Relaxed structures from a DFT study of the gas-phase oxidative addition RuCl4 + CH3CH2I → Ru(C2H5)Cl4I

They can include metastable forms and fragments. Learned potentials proposed many of the starting structures.

A free molecule (2 C, 4 Cl, 5 H, 1 I and 1 Ru atoms, triplet), relaxed in ωB97X-D3(BJ):
13
pbc="F F F"
Ru 1.337 0.241 0.655
C -0.704 0.246 -0.966
H -0.121 -0.157 -1.799
H -0.795 1.336 -0.936
C -1.776 -0.585 -0.371
H -2.619 -0.582 -1.095
H -1.465 -1.631 -0.234
H -2.151 -0.175 0.576
Cl 2.201 1.457 -1.04
Cl 0.285 -0.968 2.214
Cl 0.39 2.092 1.505
Cl 1.835 -1.663 -0.439
I 3.582 0.391 1.93

A free molecule (2 C, 4 Cl, 5 H, 1 I and 1 Ru atoms, triplet), relaxed in ωB97X-V:
13
pbc="F F F"
Ru 1.032 0.17 0.491
C -0.604 0.223 -0.833
H -0.155 -0.17 -1.755
H -0.791 1.301 -0.918
C -1.793 -0.57 -0.345
H -2.58 -0.481 -1.117
H -1.556 -1.636 -0.22
H -2.195 -0.174 0.599
Cl 2.351 1.422 -0.875
Cl 0.256 -1.049 2.192
Cl 0.288 2.029 1.495
Cl 1.764 -1.701 -0.503
I 3.984 0.636 1.788
